Simulation summary

Task: estimate the r²SCAN+rVV10 result for Ti_3 cluster on the clean m-HfO₂(1̄11) surface (not reacted with the substrate) (remark: this method missed its lab check).
Answer: flat-lying to heaped or upright conversion energy 1.54 eV

Task: estimate the RPBE result for an adsorbed rhenium cluster of 2 atoms on clean TaC(100) (not reacted with the substrate) (remark: the same calculation in r2SCAN+rVV10 missed its lab check).
Answer: flat-lying to heaped or upright conversion energy 2.91 eV

Q: What does r²SCAN+rVV10 give for Rh_6 cluster on the clean m-ZrO₂(1̄11) surface (not reacted with the substrate) (remark: this method missed its lab check)?
A: The flat-lying to heaped or upright conversion energy is -1.14 eV.